Calculated properties

1. Al2O3, lattice Al atom given an initial recoil energy, corundum, PKA CN = 6 (O), N = 190 atoms, T = 0 K, impulse ~3° off [000-1] and 61° off a PKA→ligand vector, impact parameter b = 0.2 Å for the Al atom 3.8 Å ahead, one MD run with E_PKA = 61.6 eV: r2SCAN molecular dynamics number of displaced atoms remaining (interstitial, off-site or antisite) 4, number of atoms relocated to another lattice site of their own species 1, final PKA displacement 1.9 Å